Computed values

According to r2SCAN+U, MgMnTc2O6 in R3, No. 146 (remark: the magnetic order is undecided) has a largest atomic moment of 4.07 μB, a magnetisation of 0.00 T and a lead of parallel spins over the best other order of -132 meV per magnetic atom.
According to r2SCAN, GdBiF6 in Pmc2_1, No. 26 has a largest atomic moment of 6.89 μB, a magnetisation of 0.79 T and a lead of parallel spins over the best other order of 0.0 meV per magnetic atom.